compound, space group, case, theory, remark, result
TeO2 (amorphous), -, "reaction Te-O + H2O → Te-OH + H-O of one molecule with one Te-O bond, in the product, at one 1.88 Å Te–O bond picked for a low product, with the attacked Te bonded to 3 O, and the leaving O to 2 Te at 129° to the bond", r2SCAN+rVV10, a learned potential made the glass; the molecule splits at another bond first; the attacked bond doesn't fully break, d(Te–O) between the attacked and leaving atoms 2.00 angstrom; Te···O separation of the attacked centre and the guest molecule's O 1.98 angstrom; O(molecule)–H(transferred) distance 2.31 angstrom; interatomic distance between the departing O and the migrating H 0.98 angstrom
amorphous oxide with a metal composition of In:Ga:Zn = 4:2:3, -, "O atom (neighbours In at 2.06 Å (which has 3 O), In at 2.15 Å (6 O), In at 2.18 Å (5 O), In at 2.23 Å (5 O); 4.28 Å from the defect) at an O vacancy holding one H (charge 0; as H on metal; the missing O was bonded to 2 In and 1 Zn; nearest metals Zn at 1.8 Å, In at 1.8 Å, In at 3.3 Å, Ga at 3.5 Å and In at 3.5 Å)", DFT (r2SCAN), not checked against measurements; a learned potential made the glass; it may ionize in a larger cell; this form is never the stable one in HSE06, one-third of the trace of the ¹⁷O hyperfine tensor -81.0 MHz; smallest-magnitude ¹⁷O A-tensor principal component -69.0 MHz; intermediate-magnitude principal component of the oxygen-17 hyperfine interaction -69.0 MHz; ¹⁷O hyperfine tensor eigenvalue of greatest magnitude -104 MHz
low quartz (O2Si), -, "defect pair of germanium incorporated on the silicon sublattice and an oxygen vacancy, μ_tot(q = -1) = 1 μB, μ_tot(q = -2) = 0 μB", DFT (r2SCAN), the same atoms are lower as another defect; this method missed its lab check, (-2/-1) charge transition level above the VBM 6.42 eV; (-2/-1) charge transition level below the CBM 0.18 eV
amorphous oxide with a metal composition of In:Ga:Zn = 2:3:1, -, "Ga atom (bonded to 4 O; 3.83 Å from the defect) at interstitial H (charge -1; as H on metal; nearest metals Ga at 1.9 Å, In at 1.9 Å, Ga at 3.0 Å, Ga at 3.2 Å and Ga at 3.3 Å)", DFT (r2SCAN), "not checked against measurements; a learned potential made the glass; usually not the lowest form at this charge; without the cell's charged background, about 0.2 eV higher per unit of positive charge; with the core hole its sign may differ", "initial-state Ga 1s core-level binding energy shift relative to the Ga average in the defect-free film -0.12 eV; ΔE_B(Ga 1s, initial state) with respect to the same site in the defect-free cell -0.06 eV"
reaction Ir(acac)3* → Ir(CH3C(O)CC(CH3)O)(acac)2* + H* on Ir(111) precovered with 15.5 Zn per nm², -, "1.61 nm² cell, acac: acetylacetonate", rev-vdW-DF2, "the barrier may be too high, as the path starts above the reactants' lowest state", "length of the breaking C-H bond in the transition state 2.05 angstrom; ν‡ (magnitude of the imaginary frequency, fixed slab) 558 cm^-1; net atomic Bader charges summed over the adsorbate in the transition state -1.21 e; ΔZPE‡ (forward) -0.26 eV"
theta-Al2O3, C2/m, "Hf on Al's site next to a vacancy of Al, charge 0, spin 1, on the Al site with 4 O at a mean 1.77 Å and the Al site with 4 O at a mean 1.77 Å, about Cs symmetry, nucleus: Al with 6 O at 1.86 to 2.02 Å, 1.89 Å from the atom with the most spin, mean of 2 alike", r2SCAN on HSE06 geometries, the ground state is unsure, e²qQ/h of ²⁷Al 2.68 MHz; Voronoi spin population of the atom -0.006 electrons
on-surface decomposition Co(CH3C(O)CC(CH3)O)* → Co* + CH3C(O)CC(CH3)O* over Co/Si-terminated CoSi2(110), -, -, harmonic transition-state theory on optB88-vdW//rev-vdW-DF2, "the same calculation in rev-vdW-DF2 missed its lab check on barriers; the surface itself rearranges; the barrier may be too low, as DFT didn't follow the whole path", "common logarithm of the rate constant of the back reaction in s⁻¹ per site, at 300 °C and unit coverages 5.6"
ferroelectric orthorhombic HfO2, -, "defect pair of silicon incorporated on the hafnium sublattice and a native oxygen interstitial, charge +1, spin 1/2, about C1 symmetry, nucleus: O with 3 Hf at 1.99 to 2.07 Å, 2.38 Å from the atom with the most spin", hybrid DFT (HSE06), the electron may be partly the host's own, p-projected spin magnetization within the atom's PAW sphere 0.028 electrons
bixbyite In2O3, No. 206, "carbon incorporated on the oxygen sublattice, M_tot = 1 μ_B at q = +5, M_tot = 0 μ_B at q = +4, metastable state at q = +4", DD-r2SCAN, it has rearranged away from the named sites; one charge is never the lowest (negative U); the same atoms are lower as another defect; an unsure charge correction; from an extrapolated curve; such values missed their lab check, "E_rel (q = +4, from the q = +5 geometry) 0.55 eV; HR factor, q = +4, starting at the q = +5 geometry 24"
cubic ordered In0.75Al0.25As, No. 215, "silver incorporated on the indium sublattice, ordered phase of the alloy", r2SCAN+rVV10 with HSE06 band edges, "spin-orbit coupling matters here, and is left out; less sure for a partly filled d or f shell; a charge may not be stable", (-2/-1) charge transition level above the VBM 0.84 eV; (-2/-1) charge transition level below the CBM 0.20 eV
InGaZnO4 (R3m) with B on 6.25% of the Zn sites (7.7×10²⁰ cm⁻³), -, "crystal with Ga and Zn in separate layers, periodic array of neutral dopants, at the undoped r2SCAN lattice, site symmetry m, no spin-orbit coupling", LAK on r2SCAN geometries, "the same calculation in HSE06 missed its lab check; another form is close in energy, and other methods may prefer it", theoretical band gap change of the undoped host at the same electron concentration in a jellium background 0.010 eV; increase in the absorption threshold energy on adding the same number of electrons to the undoped host in jellium 0.990 eV; optical effective mass of the undoped host with the same number of electrons added in a jellium background 0.393 m₀; bare plasma energy of the jellium-doped host at the same electron density 1.64 eV
initially clean Si(111)-(2×2) adatom–rest-atom surface after adsorption of 1.3 I atoms per nm², -, "reaction I(g) → I(surface), lateral cell area of 1.53 nm²", HSE06//r2SCAN+rVV10, "r2SCAN+rVV10 missed its lab check on metals; a rebuilt layer, which a real surface needn't reach", mean energy of reaction for building up this coverage from zero -2.99 eV
MoF6_ads + Si_ads → MoF5_ads + SiF_ads on the tetragonal MoSi2(110) surface terminated by both Mo and Si, -, -, r2SCAN+rVV10//rev-vdW-DF2, "the same calculation in rev-vdW-DF2 missed its lab check; a lower path, on which other bonds change too, may exist; the barrier may be too low, as DFT didn't follow the whole path", energy barrier measured from the isolated adsorbed reactants 0.93 eV
reaction Ru(cymene)(tmm)* → Ru(cyclo[C(C(CH3)2)CHCHC(CH3)CHCH])(tmm)* + H* on Ru(0001) precovered with 3.8 NH per nm², -, "1.59 nm² cell, cymene: p-cymene, tmm: trimethylenemethane", harmonic transition-state theory on r2SCAN+rVV10//rev-vdW-DF2, "the same calculation in rev-vdW-DF2 missed its lab check on clean surfaces' barriers; any barrier to entering the layer is left out; may be too fast, as any rise to the separated fragments isn't counted", decadic logarithm of the reactive sticking coefficient at 300 °C in the absence of blocking by the layer 0.0
InAlP2, P-4m2, Rh on Al's site, hybrid DFT (HSE06), -, q_min (lowest stable charge state) -2 e
monoclinic As2Se3, No. 12, "lithium incorporated on the arsenic sublattice, at the 4i position with 6 Se nearest neighbours at 2.68 Å on average", r2SCAN+rVV10, -, "nearest-neighbour Li–Se distance, charge state 0 2.56 angstrom; magnitude of the Li displacement from its lattice site for defect charge 0 0.38 angstrom; nearest-neighbour Li–Se distance, charge state -2 2.60 angstrom; magnitude of the Li displacement from its lattice site for defect charge -2 0.05 angstrom"
clean Si(001)-(2×1) under +3.0% biaxial strain, -, "neutral Te atom on Si's site, 2.51 nm² slab cell", RPBE//r2SCAN+rVV10, r2SCAN+rVV10 missed its lab check; includes a rearrangement of the surface, "ΔE_seg (L9 → L1, surface layer), <0 favourable -2.92 eV; energy change on moving the atom from the ninth to the second layer -1.23 eV; segregation energy from layer 9 to layer 4 (beneath a dimer row), negative if favorable -1.52 eV"
the reaction CH3CH2CH2* → CH3CHCH2* + H* on Si-terminated Mo5Si3(110), -, -, rev-vdW-DF2, this method missed its lab check, "intrinsic activation energy of the surface step, from the adsorbed reactant 1.11 eV"
amorphous oxide with a metal composition of In:Ga:Zn = 4:1:1, -, "O atom (bonded to 4 In; 3.30 Å from the defect) at interstitial H (charge -1; as a hydroxyl; nearest metals Ga at 2.4 Å, In at 2.7 Å, In at 2.7 Å, In at 2.9 Å and In at 3.1 Å)", DFT (r2SCAN), "such values missed their lab check; a learned potential made the glass; metals trap two of the electrons, and in HSE06 such forms are almost never as stable as charge +1; includes a lasting rearrangement of the glass", nuclear quadrupole coupling constant C_Q of ¹⁷O -1.85 MHz; asymmetry parameter of the nuclear quadrupole interaction 0.88
tetragonal perovskite O3PbTi, -, rhodium incorporated on the titanium sublattice, DFT (r2SCAN), -, "nearest-neighbour Rh–O distance, charge state -1 2.00 angstrom; magnitude of the Rh displacement from its lattice site for defect charge -1 0.34 angstrom; nearest-neighbour Rh–O distance, charge state -2 2.04 angstrom; magnitude of the Rh displacement from its lattice site for defect charge -2 0.21 angstrom; nearest-neighbour Rh–O distance, charge state -3 2.02 angstrom; magnitude of the Rh displacement from its lattice site for defect charge -3 0.25 angstrom"
amorphous In-Ga oxide (In:Ga = 2:1), -, "In atom (bonded to 6 O; 3.41 Å from the defect) at an O vacancy holding one H (charge -1; as H on metal; the missing O was bonded to 2 In and 1 Ga; nearest metals Ga at 1.5 Å, In at 2.0 Å, In at 2.6 Å, In at 3.2 Å and Ga at 3.2 Å)", LAK on r2SCAN geometries, "such values missed their lab check, which had only other elements; a learned potential made the glass; it may ionize in a larger cell; metals trap two of the electrons, and in HSE06 such forms are almost never as stable as charge +1; the sign means little, as η is near 1", ¹¹⁵In nuclear quadrupole coupling constant (C_Q) -184 MHz
amorphous SiO2 on amorphous InGaZnO4 (model 2), -, In atom (bonded to 5 O at 2.05 to 2.16 Å; 3.0 Å from the defect's centre; 1.3 Å into the amorphous InGaZnO4 from the interface) at an O vacancy with added H (charge +1; 0.1 Å into the amorphous SiO2 from the interface) in a stack, HSE06 ΔSCF, atoms' shifts narrowly missed their lab check; one small model of the interface; includes a wider rearrangement of the stack, In 3d core-level shift relative to the same atom in the defect-free structure 0.40 eV
"substrate-free ZrO2 film 6 cation layers thick, cut parallel to the (-111) plane of the monoclinic P21/c crystal", -, "with 2 H2O taken up on each face, doped with 2 N for O and 1 O vacancy per 44 Å² cell, dopants in the middle layers", PBEsol on r2SCAN+rVV10 geometries, not checked against measurements; sensitive to the arrangement of H, abs. change in face-to-face E_vac offset (doped vs. undoped) 0.21 eV
"O-substituted AlSb (F-43m, 1.56% O occupancy on the Sb site, 2.7×10²⁰ cm⁻³)", -, "periodic charge-neutral dopants, lattice of the undoped crystal from vdW-corrected r2SCAN (rVV10), site point group 3m, no spin-orbit coupling", LAK on r2SCAN geometries, not checked against measurements, E_c(L) − E_CBM in the undoped host 0.216 eV; change with doping in the height of the L valley above the conduction band edge 0.025 eV; conduction band energy at the Γ point with respect to the CBM in the pristine host 0.706 eV